Computed values

Within LAK on r2SCAN geometries, a Ga atom (bonded to 5 O at 1.81 to 2.11 Å) in amorphous ternary oxide containing gallium and zinc in a mole ratio of 5 to 1 (defect-free, quenched sample 8) (remark: such values missed their lab check; a learned potential made the glass) is found to have a C_Q (e²qQ/h) of ⁷¹Ga of -20.2 MHz.